{"formula": "HgSr", "sg": "No. 221", "case": "r2SCAN structure", "xc": "LAK", "Fermi velocity averaged over the Fermi surface [×10⁵ m/s]": 8.16}
{"formula": "isolated system of one neutral beryllium atom and one neutral strontium atom", "case": "lowest electronic state found, relative to the separate atoms", "xc": "scalar-relativistic LDA", "remark": "not checked against measurements", "interaction energy at a separation of 0.1 Å [eV]": 10491.1, "interaction energy at a separation of 0.125 Å [eV]": 7251.7, "interaction energy at a separation of 0.15 Å [eV]": 5239.7, "interaction energy at a separation of 0.2 Å [eV]": 3024.3, "interaction energy at a separation of 0.25 Å [eV]": 1943.0, "interaction energy at a separation of 0.3 Å [eV]": 1342.5}
{"formula": "gas-phase dissociative electron attachment e⁻ + PH2(OSiMe3) → PH(OSiMe3)⁻ + H", "xc": "r2SCAN-D4//ωB97X-D3(BJ)", "remark": "not checked against measurements", "thermochemical onset at 0 K [eV]": 2.32}
{"formula": "interstitial H near the interface of pseudomorphic Si0.5Ge0.5 on Si(001)", "case": "0.0 Å into the Si from interface 1, bonded to 1 Ge + 1 Si at charge +1, bonded to 1 Si at charge -1", "xc": "r²SCAN", "remark": "one site in one model; the same calculation in HSE06 missed its lab check", "effective correlation energy U_eff at charge state 0 [eV]": -0.33}
{"formula": "the reaction Al(CH3)ClI* → AlClI* + CH3* on Al-terminated θ-CuAl2(001)", "xc": "harmonic transition-state theory on r2SCAN+rVV10//rev-vdW-DF2", "remark": "the same calculation in rev-vdW-DF2 missed its lab check on barriers", "log10 of the rate constant of the forward reaction in s⁻¹ at 200 °C": 5.9, "log10 of the rate constant of the forward reaction in s⁻¹ at 300 °C": 7.0, "log10 of the rate constant of the forward reaction in s⁻¹ at 400 °C": 7.8, "lg(k_rev/s⁻¹) at 300 °C, site-normalised, unit coverages": 8.3, "log10 of the probability of reaction per surface impingement from the gas at 300 °C": 0.0}
{"formula": "vacancy-compensated Mg-doped Pca2₁ HfO₂, Mg on 3.12% of cation sites and vacancies on 1.56% of O sites", "case": "(111) film at -3% biaxial strain, one quasi-random Hf31MgO63 cell, uniform polarization reversal with the polar and spacer layers swapping roles", "xc": "r2SCAN+rVV10", "volume per cation site at the transition state [Å3]": 32.80, "calculated band gap (at the transition state) [eV]": 4.5}
{"formula": "cubic rocksalt (B1) Al₀.₆₇Sc₀.₃₃N doped with germanium on 12.5% of the cation sites, charge-balanced by vacancies on 4.17% of the cation sites", "case": "stress-free, one quasi-random Al24Sc16Ge6N48 cell", "xc": "r2SCAN+rVV10", "remark": "this method missed its lab check", "energy relative to the wurtzite phase [meV per formula unit]": 127.0}
{"formula": "loss of one H atom from adsorbed H₂O₂ to the Cu(111) surface, leaving OOH* and H*", "xc": "harmonic transition-state theory on r2SCAN+rVV10//rev-vdW-DF2", "remark": "the same calculation in rev-vdW-DF2 missed its lab check on barriers; a lower path, on which other bonds change too, may exist", "log10 of the rate constant of the forward reaction in s⁻¹ at 200 °C": 5.1, "log10 of the rate constant of the forward reaction in s⁻¹ at 300 °C": 6.3, "log10 of the rate constant of the forward reaction in s⁻¹ at 400 °C": 7.1, "lg(k_rev/s⁻¹) at 300 °C, site-normalised, unit coverages": 3.6, "log10 of the probability of reaction per surface impingement from the gas at 300 °C": -4.3}
{"formula": "Al3Zr", "sg": "Pm-3m", "case": "randomly placed Zr atoms on Al sites, 5.8 per 100 lattice sites, or 8% of the Al sites", "xc": "GGA-PBEsol", "shortest Zr–Zr distance [Å]": 2.84, "shortest Zr–Al distance [Å]": 2.77, "shortest Al–Al distance [Å]": 2.80}
{"formula": "InAs (F-43m) with Se replacing 1.56% of the As atoms (2.8×10²⁰ cm⁻³)", "case": "periodic array of neutral dopants, at the undoped r2SCAN+rVV10 lattice, site symmetry -43m", "xc": "r²SCAN", "remark": "not checked against measurements", "mean Se nearest-neighbour bond length [Å]": 2.744, "Se off-centering distance [Å]": 0.00, "average first-shell distance around the replaced atom in the undoped lattice [Å]": 2.634}
{"formula": "Sn(NMe2)4 adsorbed on amorphous InGaZnO4 with 6.9 OH per nm²", "case": "coverage 0.86 per nm², intact", "xc": "RPBE-D3//r2SCAN+rVV10", "remark": "not checked against measurements; one small patch, and a learned potential made the glass; the surface is metastable, as it has a lower form; at best metastable, as a reacted form is lower in r2SCAN+rVV10", "electronic adsorption energy ΔE_ads, exothermic negative [eV]": -1.98}
{"formula": "amorphous In-Ga-Zn-O (In:Ga:Zn = 3:2:1)", "case": "O atom (bonded to 1 In, 1 Ga and 1 Zn at 1.82 to 2.07 Å), defect-free, quenched sample 2", "xc": "r2SCAN with semicore states", "remark": "such values missed their lab check; a learned potential made the glass", "NQCC C_Q for ¹⁷O [MHz]": 3.73}
{"formula": "amorphous In-Ga-Zn oxide (In:Ga:Zn = 1:1:2)", "case": "O atom (bonded to 1 In, 1 Ga and 2 Zn; to 1 Ga and 3 Zn without the defect; 3.28 Å from the defect) at an O vacancy holding one H (charge +1; as H on metal; the missing O was bonded to 1 In, 1 Ga and 2 Zn; nearest metals Zn at 1.6 Å, In at 2.0 Å, Ga at 2.5 Å, Zn at 3.1 Å and Zn at 3.3 Å)", "xc": "r²SCAN", "remark": "such values missed their lab check; a learned potential made the glass; includes a lasting rearrangement of the glass", "NQCC C_Q for ¹⁷O [MHz]": -2.88, "asymmetry parameter of the nuclear quadrupole interaction": 0.65}
{"formula": "CHNH on Co/Si-terminated CoSi(100)", "xc": "rev-vdW-DF2", "shortest interfacial C–Co bond, adsorbate C to surface Co [Å]": 1.85, "shortest interfacial N–Si bond, adsorbate N to surface Si [Å]": 1.84, "C-H bond length of the adsorbed species [Å]": 1.10, "C-N bond length of the adsorbed species [Å]": 1.32, "N-H bond length of the adsorbed species [Å]": 1.02}
{"formula": "amorphous ternary oxide containing indium and gallium in a mole ratio of 1 to 1", "case": "O atom (bonded to 2 In and 1 Ga; to 3 In and 1 Ga without the defect; 2.14 Å from the defect) at interstitial H (charge +1; as a hydroxyl; nearest metals In at 2.6 Å, In at 2.7 Å, In at 2.7 Å, In at 3.0 Å and Ga at 3.0 Å)", "xc": "r²SCAN", "remark": "not checked against measurements; a learned potential made the glass; includes a lasting rearrangement of the glass; without the cell's charged background, about 0.2 eV higher per unit of positive charge; with the core hole its sign may differ", "initial-state ΔBE(O 1s) vs. the O mean in the defect-free film [eV]": 0.07, "initial-state oxygen 1s core-electron binding energy minus that of the same atom without the defect [eV]": -0.51}
{"formula": "interstitial O in a non-crystalline In-Ga-Zn mixed oxide (In:Ga:Zn = 3:1:2 by moles of metal)", "case": "charge 0, as a peroxide ion, with O bonded to Ga at 1.92 Å, Zn at 1.98 Å, and O bonded to Ga at 2.02 Å, Ga at 2.09 Å", "xc": "r²SCAN", "remark": "a learned potential made the glass", "O–O bond length [Å]": 1.500, "highest harmonic frequency from a partial Hessian of the defect atoms only [1/cm]": 853, "avg. Bader charge per atom of that O [e]": -0.72}
{"formula": "Au on Ti's site in amorphous TiSi", "case": "mean over sites", "xc": "r²SCAN", "remark": "a learned potential made the glass", "QTAIM charge of Au [e]": -1.04, "Bader atomic volume of Au [Å3]": 21.6, "local magnetic moment of Au [Bohr magnetons]": 0.0, "shortest interatomic distance from Au [Å]": 2.50}
{"formula": "surface step CH₂CHCHCO* + O* → CHCHCHCO* + OH* on the (211) face of rhodium", "xc": "harmonic transition-state theory on r2SCAN+rVV10//rev-vdW-DF2", "remark": "the same calculation in rev-vdW-DF2 missed its lab check on barriers; the slab's lower magnetic state isn't used", "log10(kf/s⁻¹) at 200 °C, per site at unit coverages": 0.9, "log10(kf/s⁻¹) at 300 °C, per site at unit coverages": 2.9, "log10(kf/s⁻¹) at 400 °C, per site at unit coverages": 4.3, "lg(k_rev/s⁻¹) at 300 °C, site-normalised, unit coverages": 0.1}
{"formula": "AlEt3 adsorbed on Ru(0001), with a quarter layer of O in hcp hollows (2×2)", "case": "coverage 0.99 per nm², intact", "xc": "r2SCAN+rVV10", "remark": "not checked against measurements; counts from the monomer, though the vapour can be largely dimers", "electronic adsorption energy ΔE_ads, exothermic negative [eV]": -2.59}
{"formula": "RhSi", "sg": "No. 62", "case": "point defect C_Si", "xc": "RPBE", "remark": "not checked against measurements", "ΔEf relative to the most stable C site (Rh-rich limit set by E_f = 0 for a native defect) [eV]": 0.00, "ΔEf relative to the most stable C site (Si-rich limit set by E_f = 0 for a native defect) [eV]": 2.41, "formation energy above that of the most favorable C site, for chemical potentials at the middle of their allowed range [eV]": 0.03}
{"formula": "Ti₃AlC(001)/m-HfO₂(001)/Ti₃AlC(001) MIM structure", "case": "Hf atom (bonded to 5 O at 2.03 to 2.35 Å and 1 Al at 3.03 Å; bonded to the added O; 2.6 Å into the monoclinic HfO2(001) from the electrode's outer plane) at interstitial O (2.1 Å into the monoclinic HfO2(001) from the electrode's outer plane) in a stack", "xc": "PBEsol ΔSCF on r2SCAN geometries", "remark": "atoms' shifts narrowly missed their lab check; one small model of the interface; includes a wider rearrangement of the stack; the stack's own moments are left out; a final state screened by an electron from the metal, up to 1 eV under the poorly screened one; the oxide's binding energies are probably too high", "shift in Hf 4f core-electron binding energy (CEBE) on going from HfF₄ gas (vacuum-level zero) to the solid (Fermi-level zero) [eV]": -8.78}
{"formula": "Si(100)-(2×1), with one H on each dimer atom, after replacing 5.1 H per nm² by Br", "case": "removal of one surface atom as SiBr4(g), 1.18 nm² cell", "xc": "rev-vdW-DF2//r2SCAN+rVV10", "remark": "not checked against measurements; an upper bound", "ΔE_removal at the most favorable site found, with any ligands drawn from the surface [eV]": 5.84}
{"formula": "reaction MoH₅⁺(g, rearranged) → MoH₄(g) + H⁺(g)", "xc": "ωB97M-V//ωB97X-D3(BJ)", "remark": "not checked against measurements", "dissociation energy D_0 [eV]": 8.16}
{"formula": "a single Co adatom on bare θ-TaN(0001), ending in Ta", "case": "unreacted with the surface", "xc": "r2SCAN+rVV10", "remark": "this method missed its lab check; the program warned about an electronic state; the slab's magnetism may be an artefact", "binding energy relative to the free atom (positive = bound) [eV]": 4.79}